Calculated properties

Calculations on a C atom (bonded to 3 H and N; one of 8 alike) of intact adsorbed Hf(NMe2)4 on Si₀.₅Ge₀.₅(100) with all dimers as OH–Si–Ge–H, alternating in orientation along the row (areal coverage of 0.82 per square nanometer) with HSE06 ΔSCF on r2SCAN+rVV10 geometries (remark: its lab check passed, but had no case like this; one random arrangement of the alloy; at best metastable, as a reacted form is lower) yield a binding energy Eb of the carbon 1s level with respect to the vacuum level of the surface without adsorbates (calibrated to one measured line) of 290.43 eV.
With PBE0-D3(BJ)//ωB97X-D3(BJ), we obtain for the gas-phase protolysis Rh(C2H4)2(acac) + N2H4 → Rh(NH2NH)(C2H4)2 + Hacac (Hacac: acetylacetone (enol), acac: acetylacetonate) (remark: the same calculation in ωB97M-V missed its lab check on activation energies; a lower saddle may exist) a 298 K activation enthalpy for the singlet channel measured from the separated-reactant asymptote of 84.2 kJ mol⁻¹.
Calculations on the Hg(In) defect in cubic In₂O₃ (defect charge 0, S = 1/2, In position (6 × O, d_avg = 2.19 Å), ~C2 point symmetry) with HSE06 yield a total spin population on the Hg atoms of 0.21 electrons, a total spin population on the In atoms of -0.02 electrons and a total spin population on the O atoms of 0.81 electrons.
Calculations on a nearest-neighbor Naᵢ–Zr(Si) pair in α-quartz SiO₂ (P3₂21) (charge 0, spin 1/2, about C1 symmetry, nucleus: Si with 4 O at 1.58 to 1.63 Å, 3.32 Å from the atom with the most spin) with r2SCAN on HSE06 geometries (remark: this charge is never the stable one) yield a net spin within the atom's Voronoi cell of 0.001 electrons.
Calculations on acetylacetone (enol) adsorbed on chlorinated α-Al2O3(0001), with 5.1 terminal Cl and 5.1 bridging OH per nm² (not dissociated, surface concentration 0.73E14 cm-2) with r2SCAN+rVV10 (remark: not checked against measurements) yield an adsorption energy, defined as E(adsorbate/surface) − E(surface) − E(free adsorbate) of -1.18 eV.
Calculations on the ligand transfer F* + TiCl4 → Cl* + TiFCl3, which hands Cl to a top Hf atom (originally bonded to 5 F and 3 O; already with 1 Cl in place of as many F) on fluorinated m-HfO₂(-111), F areal density 18.3 × 10¹⁴ cm⁻² (cell area 1.31 nm²) with ωB97M-V//r2SCAN+rVV10 (remark: not checked against measurements; the ligand ends on another atom; the starting surface has a lower form; the surface is metastable, as it has a lower form) yield a ΔEr from the lowest-energy bound state found to the separated products of 1.30 eV.
With RPBE//r2SCAN+rVV10, we obtain for the etch step (*N)(*O)2Si(NH2) + HF(g) + HF(g) → (*O)2SiF(NH2) + *NH + HF(g) (HF breaking the Si-N back bond, with a second HF as the proton's relay) on amorphous Si2N2O with 1.7 NH2, 3.4 OH and 3.4 NH per nm² (at the Si that starts bonded to O at 1.63, O at 1.64, N at 1.71 and N at 1.72 Å, whose 1.72 Å bond breaks, 1.18 nm² cell) (remark: not checked against measurements; one patch of a glass that a learned potential made; one site of one small amorphous model; the surface is metastable, as it has a lower form) a total adsorption energy of the two co-adsorbed reactants (negative for exothermic adsorption) of -1.02 eV and an energy of the separated products relative to the separated reactants for the best site found of -0.09 eV.
Calculations on F⁻-induced Ta–N scission under aqueous conditions in the TaO(OH)₂-NHTaO(OH)₂ cluster model of an oxidized tantalum nitride surface (with 3 extra explicit water molecules and 1 M etchant, route where the new group first attaches to the metal) with PBE0-D3(BJ)/SMD//B3LYP-D4 (remark: this method missed its lab check; the metal has fewer neighbors than in many solids, so may react far more easily than its film; the metal may hold too few waters; ωB97M-V's barriers on metals are below measured ones; forms with a further bridge, which can be much lower, were left out) yield an effective activation Gibbs energy at 25 °C (maximum rise above the lowest preceding minimum, reactants included) of 36.2 kJ mol⁻¹ and a log10 k (Eyring, per bond, k in s⁻¹, 25 °C, 1 M etchant) of 6.5.
Calculations on a normal Si-O bond near the interface of a-SiO₂ on beta-Ga₂O₃(-201) (1.7 Å into the amorphous SiO2 from interface 1, total charge 0, reaction: Si-O + HF → Si-F + H-O) with HISS (remark: one path at one site in one model; the bonds that change differ from those named; an end point may not be fully relaxed; the reactants have a lower arrangement; not checked against measurements) yield a reaction energy of -1.09 eV.
Calculations on an O atom (bonded to 1 Ga and 3 Zn; 3.05 Å from the defect) at an O vacancy holding one H (charge -1; as H on metal; the missing O was bonded to 2 Ga and 1 Zn; nearest metals Zn at 1.8 Å, Ga at 1.9 Å, Ga at 2.1 Å, Zn at 2.7 Å and Ga at 3.4 Å) in amorphous Ga-Zn-O with Ga:Zn = 1:2 with r2SCAN (remark: not checked against measurements; a learned potential made the glass; metals trap two of the electrons, and in HSE06 such forms are almost never as stable as charge +1; without the cell's charged background, about 0.2 eV higher per unit of positive charge; with the core hole its sign may differ) yield an O 1s binding energy shift in the initial-state approximation, relative to the O mean in the pristine film of -0.57 eV and an initial-state chemical shift of the O 1s XPS binding energy from the same atom's defect-free value of 0.12 eV.
With r2SCAN+rVV10, we obtain for one Mn adatom at the triangular-microfaceted B step of the Pt(111) surface (remark: the slab's magnetism may be an artefact) an E(step foot) − E(terrace) of -0.740 eV.
With RPBE//rev-vdW-DF2, we obtain for the reaction Rh(EtCp)(cod)* → Rh(cyclo[C(CHCH3)CHCHCHCH])(cod)* + H* on Rh(111) precovered with 7.6 O per nm² (1.57 nm² cell, cod: 1,5-cyclooctadiene) (remark: includes a transfer of charge that depends on the cell, and is probably overstated; the layer has a lower arrangement that the search missed; the layer rearranges into a higher form than its reference, and a lower one may exist; the search may have missed a lower arrangement of the layer; the reactant is unbound in this method, so this means little) an activation energy from the adsorbed reactant of 2.00 eV.